Computed values

compound; symmetry; case; method; result
tetragonal ordered Hf0.75Zr0.25O2; I-42m; calculated at 300 K; DFT-r2SCAN; "κ_lat (a axis) 3.3 W/(m K); b-direction phonon thermal conductivity kph 3.3 W/(m K); c-axis phonon thermal conductivity kph 2.9 W/(m K)"
orthorhombic Y2Te2S; Ibam; -; r2SCAN and r2SCAN+rVV10; highest polar longitudinal optical phonon frequency 347 cm^-1